DFT results

tetragonal MgLa<sub>6</sub>Al [P4/mmm, #123], +2% uniaxial deformation along [001]; PET-OMAD-S (machine-learned potential); volume 30.7 Å³ per atom
orthorhombic Al<sub>4</sub>P<sub>3</sub>Bi [Amm2, #38]; PET-OMAD-S (machine-learned potential); bulk modulus 67 GPa
zinc-blende GaN [F-43m], -2.4% biaxial strain in the (001) plane; PBE+D3(BJ)-ATM; static dielectric constant 10.3; vs experimental value: unstrained GaN (zincblende, F-43m): static permittivity = 9.3
beta-titanium; GGA-PBE; density of states within about 0.2 eV of the Fermi level 2.315 states/eV per atom; mean Fermi velocity 2.936 10⁵ m/s